Computed values

Crystal, Case, Theory, Remark, Result
amorphous Ga-Zn oxide (Ga:Zn = 1:2), "O vacancy holding one H (charge 0; as H on metal; the missing O was bonded to 3 Ga; nearest metals Ga at 1.7 Å, Ga at 1.9 Å, Ga at 2.3 Å, Zn at 3.4 Å and Zn at 3.7 Å)", HSE06 on r²SCAN geometries, not checked against measurements; a learned potential made the glass; it may ionize in a larger cell; this form is never the stable one in HSE06, "root-mean-square width of the entire electron spin resonance spectrum arising from indium, gallium and hydrogen hyperfine interactions 131.2 mT; root-mean-square width of the entire electron spin resonance spectrum arising from indium, gallium and hydrogen hyperfine interactions (neglecting the nucleus that broadens it most) 10.3 mT; spin participation ratio (as a fraction of a cell of about 160 atoms) 0.029"
amorphous GaZnO_x (Ga/Zn = 5/1), "O vacancy (charge +1; the missing O was bonded to 4 Ga; nearest metals Ga at 1.8 Å, Ga at 2.0 Å, Ga at 2.2 Å, Ga at 2.4 Å and Ga at 3.0 Å)", DFT (r2SCAN), not checked against measurements; a learned potential made the glass; this form is never the stable one in HSE06, "root-mean-square width of the entire electron spin resonance spectrum arising from indium, gallium and hydrogen hyperfine interactions 126.8 mT; root-mean-square width of the entire electron spin resonance spectrum arising from indium, gallium and hydrogen hyperfine interactions (neglecting the nucleus that broadens it most) 8.6 mT; spin participation ratio (as a fraction of a cell of about 170 atoms) 0.026"
"InGaZnO4 (amorphous, low density, 5.24 g/cm³)", "O vacancy holding one H (charge 0; as H on metal; the missing O was bonded to 2 In and 1 Ga; nearest metals Ga at 2.0 Å, In at 2.3 Å, In at 2.9 Å, Ga at 3.0 Å and In at 3.5 Å)", HSE06 on r²SCAN geometries, not checked against measurements; a learned potential made the glass; it may ionize in a larger cell; this form is never the stable one in HSE06, "root-mean-square width of the entire electron spin resonance spectrum arising from indium, gallium and hydrogen hyperfine interactions 521.6 mT; root-mean-square width of the entire electron spin resonance spectrum arising from indium, gallium and hydrogen hyperfine interactions (neglecting the nucleus that broadens it most) 41.7 mT; spin participation ratio (as a fraction of a cell of about 170 atoms) 0.030"
amorphous In-Ga-Zn oxide (In:Ga:Zn = 2:1:1), O vacancy (charge +1), HSE06 on r²SCAN geometries, not checked against measurements; a learned potential made the glass; such forms are almost never the stable ones; some sites may ionize in a larger cell, "SD of the complete ESR hyperfine pattern from In, Ga and H (25-site average) 231.7 mT; minimum standard deviation of the full EPR spectrum due to In, Ga and H hyperfine coupling among 25 sites 61.9 mT; maximum standard deviation of the full EPR spectrum due to In, Ga and H hyperfine coupling among 25 sites 443.8 mT; 1σ variation in the total rms hyperfine broadening of the ESR spectrum by In, Ga and H nuclei over 25 sites 125.8 mT"
amorphous phase of In-Ga-Zn-O with 2:3:1 cation stoichiometry, "O vacancy holding one H (charge 0; as H on metal; the missing O was bonded to 3 In; nearest metals In at 2.0 Å, In at 2.1 Å, Ga at 2.4 Å, In at 2.6 Å and Ga at 3.1 Å)", HSE06 on r²SCAN geometries, not checked against measurements; a learned potential made the glass; it may ionize in a larger cell; this form is never the stable one in HSE06, "root-mean-square width of the entire electron spin resonance spectrum arising from indium, gallium and hydrogen hyperfine interactions 119.8 mT; root-mean-square width of the entire electron spin resonance spectrum arising from indium, gallium and hydrogen hyperfine interactions (neglecting the nucleus that broadens it most) 31.7 mT; spin participation ratio (as a fraction of a cell of about 170 atoms) 0.030"
amorphous In-Ga-Zn oxide (In:Ga:Zn = 3:1:1), "O vacancy holding one H (charge 0; as H on metal; the missing O was bonded to 2 In and 1 Zn; nearest metals In at 1.9 Å, Zn at 2.0 Å, In at 2.5 Å, Ga at 3.3 Å and In at 3.5 Å)", DFT (r2SCAN), not checked against measurements; a learned potential made the glass; it may ionize in a larger cell; this form is never the stable one in HSE06, "root-mean-square width of the entire electron spin resonance spectrum arising from indium, gallium and hydrogen hyperfine interactions 373.7 mT; root-mean-square width of the entire electron spin resonance spectrum arising from indium, gallium and hydrogen hyperfine interactions (neglecting the nucleus that broadens it most) 30.1 mT; spin participation ratio (as a fraction of a cell of about 170 atoms) 0.041"
amorphous phase of In-Ga-Zn-O with 1:4:1 cation stoichiometry, "O vacancy with one H 4.3 Å away (charge 0; as H on metal; the missing O was bonded to 3 Ga; the metals nearest to the vacant site are Ga at 1.7 Å, Zn at 2.0 Å, In at 2.1 Å, Ga at 3.1 Å and Zn at 3.4 Å)", LAK on r²SCAN geometries, not checked against measurements; a learned potential made the glass; this form is never the stable one in HSE06, "root-mean-square width of the entire electron spin resonance spectrum arising from indium, gallium and hydrogen hyperfine interactions 110.0 mT; root-mean-square width of the entire electron spin resonance spectrum arising from indium, gallium and hydrogen hyperfine interactions (neglecting the nucleus that broadens it most) 73.9 mT; spin participation ratio (as a fraction of a cell of about 170 atoms) 0.042"
amorphous GaZnO_x (Ga/Zn = 1/1), "O vacancy holding one H (charge 0; as H on metal; the missing O was bonded to 1 Ga and 3 Zn; nearest metals Zn at 1.7 Å, Zn at 2.0 Å, Ga at 2.2 Å, Zn at 2.7 Å and Zn at 3.0 Å)", DFT (r2SCAN), not checked against measurements; a learned potential made the glass; it may ionize in a larger cell; this form is never the stable one in HSE06, "root-mean-square width of the entire electron spin resonance spectrum arising from indium, gallium and hydrogen hyperfine interactions 6.4 mT; root-mean-square width of the entire electron spin resonance spectrum arising from indium, gallium and hydrogen hyperfine interactions (neglecting the nucleus that broadens it most) 5.3 mT; spin participation ratio (as a fraction of a cell of about 160 atoms) 0.056"